{"formula": "Ta2Hf5", "sg": "I4/mmm", "xc": "PET-OMAD-S (machine-learned potential)", "lowest optical phonon at the zone centre (negative if imaginary) [cm⁻¹]": 42.97}
{"formula": "CsNaCrCl6", "sg": "P312", "xc": "SevenNet-0 (machine-learned potential)", "lowest optical phonon at the zone centre (negative if imaginary) [cm⁻¹]": 32.04}
{"formula": "BaZnOS", "sg": "Cmcm", "xc": "DFT-PBEsol", "lowest optical phonon at the zone centre (negative if imaginary) [cm⁻¹]": 70.31, "mean lattice thermal conductivity at 300 K [W/(m K)]": 2.870, "mean lattice thermal conductivity at 300 K with a single isotope of each element [W/(m K)]": 2.887}
{"formula": "Ba₂Au", "sg": "Amm2, no. 38", "xc": "PET-OMat-S (machine-learned potential)", "lowest optical phonon at the zone centre (negative if imaginary) [cm⁻¹]": 47.86}
{"formula": "Li₂BiSbS₄", "sg": "P2/m, no. 10", "xc": "DFT-r2SCAN", "lowest optical phonon at the zone centre (negative if imaginary) [cm⁻¹]": -86.93, "mean electronic relative permittivity": 9.302, "long-wavelength refractive index (mean over directions)": 3.050}
{"formula": "Cd₂Al₂S₂Se₃", "sg": "P3̄m1, no. 164", "xc": "r2SCAN+D3(BJ)", "lowest optical phonon at the zone centre (negative if imaginary) [cm⁻¹]": 37.05}
{"formula": "Cl₃F", "sg": "Cmc2₁, no. 36", "case": "at 6 GPa", "xc": "rVV10", "lowest optical phonon at the zone centre (negative if imaginary) [cm⁻¹]": -25.36}
{"formula": "SrPb₂O₂Br₂", "sg": "C2/m, no. 12", "case": "on the lattice of SrPb2O2Cl2", "xc": "rVV10", "lowest optical phonon at the zone centre (negative if imaginary) [cm⁻¹]": 36.02}
{"formula": "In₅AlAs₂Sb₄", "sg": "P3m1, no. 156", "case": "+1% biaxial strain in the (0001) plane", "xc": "DFT-r2SCAN", "lowest optical phonon at the zone centre (negative if imaginary) [cm⁻¹]": 25.02}
{"formula": "Lu₂RuNi₃", "sg": "R3̄m, no. 166", "case": "-3.6% biaxial strain in the (10-10) plane", "xc": "DFT-PBEsol", "lowest optical phonon at the zone centre (negative if imaginary) [cm⁻¹]": 103.4}
{"formula": "Cu₂MgGeTe₄", "sg": "I4̄, no. 82", "xc": "DFT-PBEsol", "lowest optical phonon at the zone centre (negative if imaginary) [cm⁻¹]": 48.56}
{"formula": "MoW2N6", "sg": "C222", "xc": "DFT-r2SCAN", "lowest optical phonon at the zone centre (negative if imaginary) [cm⁻¹]": 24.14}
{"formula": "Pd₃TeS₃Se₂", "sg": "Cm, no. 8", "xc": "r2SCAN+D3(BJ)", "lowest optical phonon at the zone centre (negative if imaginary) [cm⁻¹]": 83.06}
{"formula": "CdCN2", "sg": "I-4m2", "xc": "DFT-r2SCAN", "lowest optical phonon at the zone centre (negative if imaginary) [cm⁻¹]": 111.7, "mean electronic relative permittivity": 3.284, "long-wavelength refractive index (mean over directions)": 1.812, "birefringence (extraordinary less ordinary index)": 0.523}
{"formula": "Ca2BiBr", "sg": "R-3m", "case": "+2% uniaxial strain along [0001]", "xc": "PET-OMat-S (machine-learned potential)", "lowest optical phonon at the zone centre (negative if imaginary) [cm⁻¹]": 10.89}
{"formula": "Ge₂BiSbSe₅", "sg": "Cm, no. 8", "xc": "DFT-r2SCAN", "lowest optical phonon at the zone centre (negative if imaginary) [cm⁻¹]": -71.65}
{"formula": "PbCdSn₂Sb₄", "sg": "I4̄, no. 82", "case": "-0.8% biaxial strain in the (001) plane", "xc": "DFT-PBEsol", "lowest optical phonon at the zone centre (negative if imaginary) [cm⁻¹]": 14.86}
{"formula": "ordered HgSe₀.₂Te₀.₈", "sg": "Imm2, no. 44", "xc": "DFT-PBEsol", "lowest optical phonon at the zone centre (negative if imaginary) [cm⁻¹]": 19.01}
{"formula": "YPd2Al3", "sg": "P6/mmm", "xc": "vdW-DF3-opt2", "lowest optical phonon at the zone centre (negative if imaginary) [cm⁻¹]": 107.0}
{"formula": "TiSnS2Te2", "sg": "P3m1", "xc": "r2SCAN+D3(BJ)", "lowest optical phonon at the zone centre (negative if imaginary) [cm⁻¹]": 23.72}
{"formula": "Pd₅InSb", "sg": "P4/mmm, no. 123", "xc": "DFT-PBEsol", "lowest optical phonon at the zone centre (negative if imaginary) [cm⁻¹]": 95.74, "resistivity from phonons at 300 K (in the basal plane) [μΩ cm]": 15.12, "resistivity from phonons at 300 K (along c) [μΩ cm]": 10.59, "electron-phonon coupling constant λ": 0.126, "electrons' mean free path at 300 K [nm]": 26.54}
{"formula": "Mg4SnSe2Te3", "sg": "R3m", "xc": "DFT-PBEsol", "lowest optical phonon at the zone centre (negative if imaginary) [cm⁻¹]": 46.69}
{"formula": "CaRuNiGa₂", "sg": "I4̄m2, no. 119", "xc": "DFT-PBEsol", "lowest optical phonon at the zone centre (negative if imaginary) [cm⁻¹]": 99.31, "resistivity from phonons at 300 K (in the basal plane) [μΩ cm]": 37.16, "resistivity from phonons at 300 K (along c) [μΩ cm]": 178.2, "electron-phonon coupling constant λ": 0.299, "electrons' mean free path at 300 K [nm]": 5.888}
{"formula": "ScNaSSe", "sg": "R3m, no. 160", "xc": "GAM", "lowest optical phonon at the zone centre (negative if imaginary) [cm⁻¹]": 76.80}
{"formula": "Y3Sc2GaN6", "sg": "P4/mmm", "xc": "PET-MAD-S 1.6 (machine-learned potential)", "lowest optical phonon at the zone centre (negative if imaginary) [cm⁻¹]": -236.3}
{"formula": "Mg₆SeTe₅", "sg": "R3, no. 146", "case": "+1% biaxial strain in the (10-10) plane", "xc": "DFT-HSE06", "lowest optical phonon at the zone centre (negative if imaginary) [cm⁻¹]": 43.88}
{"formula": "MoTiSiGe₃", "sg": "C2, no. 5", "xc": "DFT-r2SCAN", "lowest optical phonon at the zone centre (negative if imaginary) [cm⁻¹]": 120.7}
{"formula": "stannite-type CuMn₂InSe₄", "sg": "I4̄2m, no. 121", "case": "-0.75% biaxial strain in the (001) plane", "xc": "DFT-r2SCAN", "lowest optical phonon at the zone centre (negative if imaginary) [cm⁻¹]": 58.71}
{"formula": "HfPtCuSi₂", "sg": "I4̄m2, no. 119", "xc": "DFT-PBEsol", "lowest optical phonon at the zone centre (negative if imaginary) [cm⁻¹]": 88.44}
{"formula": "HfSn₂S₆", "sg": "P3̄1m, no. 162", "xc": "r2SCAN+D3(BJ)", "lowest optical phonon at the zone centre (negative if imaginary) [cm⁻¹]": 29.86}
{"formula": "TiF", "sg": "R-3m", "case": "at 3 GPa", "xc": "rVV10", "lowest optical phonon at the zone centre (negative if imaginary) [cm⁻¹]": 140.5}
{"formula": "NaAuCdSiS₂Se₂", "sg": "P1, no. 1", "case": "on the lattice of NaAgCdSiS2Se2", "xc": "DFT-r2SCAN", "lowest optical phonon at the zone centre (negative if imaginary) [cm⁻¹]": 41.87, "mean electronic relative permittivity": 5.748, "long-wavelength refractive index (mean over directions)": 2.398}